DFT results

formula  space group  functional  result
tetragonal LaIrSiH  P4/nmm  r²SCAN  modulus of the iridium nuclear quadrupole coupling e²Qq/h 44.3 MHz; highest Ir NQR frequency 22.1 MHz
BaAuZn2Al  Imm2  r²SCAN  modulus of the gold nuclear quadrupole coupling e²Qq/h 194 MHz; highest Au NQR frequency 98.7 MHz